First-principles data

MEAM (force field) run on trigonal NiTi [#147], (0001) biaxial strain, ε = -2% finished: E_strained − E_unstrained = 8.043 meV per atom, average in-plane stress (σ_xx + σ_yy)/2 (tensile > 0) = -4.682 GPa